DFT results

DFT-r2SCAN run on tetragonal Sr2MgZn in P4/mmm finished: volume = 32.9 Å³/atom
PET-OMat-S (machine-learned potential) run on Li2Be2PAs in P-6m2 finished: volume = 14.9 Å³/atom